Simulation summary

| compound | system | functional | average Cd–N(ring) bond length [angstrom] | average Cd–OH₂ bond length [angstrom] | number of H-bonds donated by the solute to the outer waters | number of H-bonds accepted from outer-shell waters |
|---|---|---|---|---|---|---|
| Cd(C6H4N3)(H2O)5⁺ (aq) | octahedral, singlet, ligand bound by 1 ring N; ligand, in any protonation state: benzotriazole | B3LYP-D4/C-PCM with 12 explicit outer waters | 2.254 | 2.383 | 9 | 4 |